Calculated properties

unsupported 5-cation-layer ZrO₂ (111) slab cleaved from the monoclinic P21/c phase, biaxially strained by +3%, no adsorbates
functional: r2SCAN+rVV10
remark: this method missed its lab check
change from the bulk in the spacing between cation layers 1 and 2 (counted from the surface, mean of both faces): -0.4 %
change from the bulk in the spacing between cation layers 2 and 3 (counted from the surface, mean of both faces): 0.0 %

freestanding (101)-oriented tetragonal HfO₂ (P42/nmc) thin film with a thickness of 5 cation layers, indices based on a 3.6 × 3.6 × 5.2 Å unit cell, bare surfaces
functional: r2SCAN+rVV10
remark: this method missed its lab check; it may have no barrier to the lower form; only metastable
change from the bulk in the spacing between cation layers 1 and 2 (counted from the surface, mean of both faces): -1.9 %
change from the bulk in the spacing between cation layers 2 and 3 (counted from the surface, mean of both faces): -0.2 %

unsupported 5-cation-layer (111) slab cleaved from ferroelectric o-Hf₀.₅Zr₀.₅O₂ (Pca21), polar axis c, Hf and Zr in alternate planes, at -3% biaxial strain, with 1 × (OH⁻ added on the positive face and H⁺ added on the negative face) per 43 Å² cell
functional: r2SCAN+rVV10
remark: not checked against measurements
change from the bulk in the spacing between cation layers 1 and 2 (counted from the polarization's positive face): 0.1 %
change from the bulk in the spacing between cation layers 2 and 3 (counted from the polarization's positive face): -0.3 %
change from the bulk in the spacing between cation layers 3 and 4 (counted from the polarization's positive face): 0.1 %
change from the bulk in the spacing between cation layers 4 and 5 (counted from the polarization's positive face): -0.1 %

free-standing (0001)-cut membrane of corundum-structured Al₂O₃ (R-3c) comprising 8 cationic layers, indexed with a = 4.8 Å, b = 4.8 Å, c = 13.0 Å, slab cell relaxed in plane, per-area values normalized to the as-cut area, no adsorbates
functional: r2SCAN+rVV10
remark: this method missed its lab check
change from the bulk in the spacing between cation layers 1 and 2 (counted from the surface, mean of both faces): -21.3 %
change from the bulk in the spacing between cation layers 2 and 3 (counted from the surface, mean of both faces): 2.8 %
change from the bulk in the spacing between cation layers 3 and 4 (counted from the surface, mean of both faces): 0.3 %
change from the bulk in the spacing between cation layers 4 and 5 (counted from the surface, mean of both faces): -1.0 %